Computed values

At the rSCAN level, neutral antisite vanadium on the Hf sublattice in C15 V₂Hf (space group Fd-3m, no. 227) (24-atom cell, V-rich) (remark: doubtful: it includes the strain energy of another functional's geometry) shows a formation enthalpy of 0.48 eV.
At the SevenNet-0 (machine-learned potential) level, a neutral Hf monovacancy in ZrHfSe₃Te (space group P3m1, no. 156) (24-atom cell, from the pure elements) (remark: doubtful: it includes the strain energy of another functional's geometry) shows a formation enthalpy of 3.48 eV.
At the r²SCAN level, a neutral Te vacancy (next to 2 Cd and 2 Zn) in CdZn2STe2 (space group Cm) (36-atom cell, from the pure elements) shows a formation enthalpy of 2.35 eV.
At the PBE level, a neutral Sc monovacancy (site 2 of 2) in AlGaSc₂O₆ (space group R3, no. 146) (40-atom cell, from the pure elements) (remark: doubtful: it includes the strain energy of another functional's geometry) shows a formation enthalpy of 12.39 eV.
According to r²SCAN+D4, a neutral Bi monovacancy in hexagonal BiNa₃ (space group P6₃/mmc, no. 194) (24-atom cell, Bi-rich) (remark: doubtful: it includes the strain energy of another functional's geometry) has a formation enthalpy of 1.85 eV.
According to SevenNet-0 (machine-learned potential), neutral antisite Zn on the Mg sublattice in ordered Mg₀.₅Zn₀.₅O (space group P-6m2, no. 187) (32-atom cell, from the pure elements) has a formation enthalpy of 2.65 eV.
According to PBEsol, neutral antisite Co on the Ni sublattice (site 2 of 2) in Ni₄CoSi₁₀ (space group Immm, no. 71) (30-atom cell, from the pure elements) has a formation enthalpy of -0.74 eV.
At the SevenNet-0 (machine-learned potential) level, a neutral Mo monovacancy in MoNb₂TiN₄ (space group P2/m, no. 10) (32-atom cell, from the pure elements) shows a formation enthalpy of 0.61 eV.
At the MACE-MPA-0 (machine-learned potential) level, a neutral Ti vacancy in TiAlO3 (space group R3c) (40-atom cell, from the pure elements) shows a formation enthalpy of 0.08 eV.
At the optB88-vdW level, a neutral W vacancy in TaWS3Te (space group P3m1) (24-atom cell, from the pure elements) (remark: doubtful: it includes the strain energy of another functional's geometry) shows a formation enthalpy of 2.62 eV.
According to r²SCAN+D3(BJ), a neutral Se vacancy (site 2 of 2) in Cd4SSe2Te (space group P3m1) (32-atom cell, from the pure elements) (remark: doubtful: it includes the strain energy of another functional's geometry) has a formation enthalpy of 3.41 eV.
According to PBE, neutral antisite Te on the Zn sublattice in SnZnCTe (space group R3m, no. 160) (28-atom cell, from the pure elements) (remark: doubtful: it includes the strain energy of another functional's geometry) has a formation enthalpy of 3.20 eV.
According to PBE, a neutral Al monovacancy in AlCrLa₂O₆ (space group R-3, no. 148) (40-atom cell, from the pure elements) has a formation enthalpy of 6.54 eV.
At the WC level, neutral antisite Se on the In sublattice (next to 1 In and 3 S) in ordered InSe₀.₅S₀.₅ (space group Pmn2₁, no. 31) (32-atom cell, from the pure elements) (remark: doubtful: it includes the strain energy of another functional's geometry) shows a formation enthalpy of 2.30 eV.
At the SevenNet-l3i5 (machine-learned potential) level, neutral antisite Ti on the Sr sublattice (20-fold site) in Ti₄LaSr₂NaO₁₂ (space group P-42m, no. 111) (40-atom cell, from the pure elements) shows a formation enthalpy of 2.99 eV.
At the PET-OMAD-S (machine-learned potential) level, a neutral In monovacancy in InAgTe₂ (space group R3m, no. 160) (28-atom cell, from the pure elements) shows a formation enthalpy of 1.51 eV.
At the PET-OMAD-S (machine-learned potential) level, a neutral Pb monovacancy (site 2 of 4) in SnPb₄Se₂Te₃ (space group Cm, no. 8) (30-atom cell, from the pure elements) shows a formation enthalpy of 1.23 eV.
At the r²SCAN level, a neutral Nb monovacancy in a sheet of WNbS₃Se (36-atom cell, from the pure elements) (remark: doubtful: it includes the strain energy of another functional's geometry) shows a formation enthalpy of 6.99 eV.
At the MACE-MPA-0 (machine-learned potential) level, a neutral O monovacancy (site 2 of 2) in Y₄AsO₄Cl (space group P2/m, no. 10) (30-atom cell, from the pure elements) shows a formation enthalpy of 6.63 eV.
According to r²SCAN, a neutral Zn monovacancy in ZnGeP₂ (space group P-4m2, no. 115) (32-atom cell, from the pure elements) has a formation enthalpy of 3.03 eV.
According to PBE+D3(BJ), neutral interstitial O in Se (space group P3₁21, no. 152) (27-atom cell, from the pure elements) has a formation enthalpy of 0.23 eV.
According to r²SCAN+D3(BJ), a neutral W monovacancy in MoWGe₂Si₂ (space group Cmmm, no. 65) (36-atom cell, from the pure elements) (remark: doubtful: it includes the strain energy of another functional's geometry) has a formation enthalpy of 2.68 eV.
At the PBE level, neutral interstitial O in Al₃Ga₂InAs₆ (space group P1, no. 1) (24-atom cell, from the pure elements) shows a formation enthalpy of -1.64 eV.
According to PET-MAD-S 1.6 (machine-learned potential), a neutral Ca monovacancy in Ga₂CaP₂ (space group P6₃/mmc, no. 194) (30-atom cell, from the pure elements) has a formation enthalpy of 3.40 eV.